{"formula": "cubic Laves phase YbCo2", "case": "Ti-for-Yb substitution (Ti_{Yb}), 25% Ti", "xc": "DFT (LDA)", "N(E) within ~0.4 eV of E_F [states/eV per atom]": 2.903, "spin polarization around the Fermi energy [%]": -25.18, "net spin magnetisation per cell [μB]": 3.593, "maximum local spin moment [μB]": 0.524}
{"formula": "Ta2WCN2", "sg": "P3m1", "xc": "hybrid DFT (HSE06)", "N(E) within ~0.4 eV of E_F [states/eV per atom]": 0.054}
{"formula": "monoclinic In5GaP2Sb4", "sg": "#8", "case": "neutral Cu at an interstitial site (Cu_{i}), 24-atom cell, from the pure elements", "xc": "r²SCAN+SOC", "remark": "doubtful: it includes the strain energy of another functional's geometry", "E_form [eV]": 1.52}
{"formula": "Ag6SiGeTe8", "sg": "Pm", "xc": "PET-OMAD-S (machine-learned potential)", "Voigt–Reuss–Hill shear modulus [GPa]": 9.64, "VRH-averaged elastic modulus E [GPa]": 27.05, "highest Γ-point phonon frequency of the simulation cell [1/cm]": 325.7, "alloy formation enthalpy from the Pmn21 parent compounds Ag3SiTe4 and Ag3GeTe4 [meV/atom]": 0.143, "polycrystalline Poisson's ratio ν (Hill average)": 0.402, "longitudinal sound speed in the polycrystalline material [km s⁻¹]": 3.096}
{"formula": "rhombohedral Cs2NaVF6", "sg": "#166", "case": "Cr-for-vanadium substitution (Cr_{V}) (site 1 of 2), 1 in 4", "xc": "DFT (r2SCAN)", "net spin magnetisation per cell [μB]": 9, "maximum local spin moment [μB]": 2.561}
{"formula": "(11-20)-oriented rhombohedral MgSc2Au4In surface", "sg": "#166", "case": "4.7 Å film", "xc": "SOGGA", "E_vac − E_F [eV]": 4.14}
{"formula": "orthorhombic ordered In0.8Ga0.2Te0.8Se0.2", "sg": "#44", "xc": "BEEF-vdW", "remark": "doubtful: it includes the strain energy of another functional's geometry", "heat of formation [eV per atom]": -0.26}
{"formula": "(1 0 0)-oriented orthorhombic Rb3AuSn4 surface", "sg": "#59", "case": "7.1 Å film", "xc": "hybrid DFT (HSE06)", "electron affinity [eV]": 1.89}
{"formula": "BaRuRhP2", "sg": "I-4m2", "case": "neutral P vacancy, 25-atom cell", "xc": "DFT (r2SCAN)", "N(E) within ~0.4 eV of E_F [states/eV per atom]": 0.335}
{"formula": "β-tungsten silicide", "case": "Ru-for-Si substitution (Ru_{Si}), 2.78% Ru", "xc": "WC", "calculated HOMO-LUMO gap [eV]": 0.000}
{"formula": "orthorhombic ordered Hg0.25Zn0.75S0.25Te0.75", "sg": "#38", "case": "neutral missing Te atom (v_{Te}) (next to 4 Zn), 32-atom cell, from the pure elements", "xc": "DFT (LDA)", "E_form [eV]": 3.24}
{"formula": "MgBe2Te3", "sg": "Cc", "xc": "hybrid DFT (HSE06)", "volume [Å^3/atom]": 25.7}
{"formula": "orthorhombic La5Ru2Au", "sg": "#69", "case": "Ni-for-Ru substitution (Ni_{Ru}), 1 in 8", "xc": "r²SCAN+rVV10", "energy of substitution [eV]": 0.33}
{"formula": "trigonal Zn6S5Se", "sg": "#157", "xc": "DFT (PBEsol)", "volume [Å^3/atom]": 19.7}
{"formula": "monoclinic ordered Sn0.375Si0.125Ge0.5", "sg": "#8", "xc": "HISS", "N(E) within ~0.4 eV of E_F [states/eV per atom]": 0.033}
{"formula": "rhombohedral Cr2ZnC", "sg": "#166", "xc": "DFT (LDA)", "N(E) within ~0.2 eV of E_F [states/eV per atom]": 0.990, "mean Fermi velocity ⟨v_F⟩ [10⁵ m/s]": 2.394}
{"formula": "rhombohedral FeCuSbAsO6", "sg": "#146", "xc": "hybrid DFT (HSE06)", "remark": "doubtful: the gap is so narrow that the bands may be crossed or inverted", "calculated VBM–CBM gap [eV]": 0.13}
{"formula": "Ga2Al2B2AsP5", "sg": "C2", "xc": "hybrid DFT (HSE06)", "crystallographic density D_x [g/cm3]": 3.511, "average nearest-neighbor distance [Å]": 2.209, "a [Å]": 5.122, "unit-cell parameter b [Å]": 16.04, "cell parameter along the c axis [Å]": 5.122, "β (conventional cell) [°]": 90.26}
{"formula": "monoclinic AsP3", "sg": "#6", "case": "two-dimensional structure, 2 layers", "xc": "SCAN+rVV10", "remark": "doubtful", "IP [eV]": 5.51}
{"formula": "Y4As3Te", "sg": "Pmmm", "case": "Se substituting for Te, 1 in 4", "xc": "PET-OMAD-S (machine-learned potential)", "energy of substitution [eV]": -1.08}
{"formula": "monoclinic W4ReS9Te", "sg": "#8", "xc": "DFT (r2SCAN)", "remark": "doubtful: it includes the strain energy of another functional's geometry", "heat of formation [eV per atom]": -0.71}
{"formula": "(1 1 0)-oriented tetragonal Ti2Mo2Ru surface", "sg": "#139", "case": "8.7 Å film", "xc": "WC", "calculated VBM–CBM gap [eV]": 0.00}
{"formula": "monoclinic Ir2Rh3Pt2", "sg": "#12", "xc": "DFT (PBEsol)", "bulk elastic modulus [GPa]": 320}
{"formula": "Ni3AuBi8", "sg": "R-3", "case": "(0001) surface, 7.5 Å film", "xc": "DFT (r2SCAN)", "remark": "doubtful: the cells may differ in a second way, such as a distortion that only some of them made, so their differences needn't come from the stated change", "N(E) within ~0.2 eV of E_F [states/eV per atom]": 0.569}